Simulation summary

Within r2SCAN shifted to the HSE06 gap, tetragonal GaPt₂SbZr₂ (space group I-42d) is found to have a refractive index at long wavelengths of 3.95, an electronic permittivity of 15.6, a refractive index at 589 nm of 5.21, a birefringence at long wavelengths of 0.007, a birefringence at 589 nm of 0.126 and an onset of direct absorption at 1 per μm of 1.66 eV.
Within r2SCAN+rVV10 shifted to the HSE06 gap, monoclinic Br₄LiRbZn (space group P2₁/m) is found to have a refractive index at long wavelengths of 1.75, an electronic permittivity of 3.08, a refractive index at 589 nm of 1.79, a birefringence at long wavelengths of 0.029, a birefringence at 589 nm of 0.031 and a Abbe number of 35.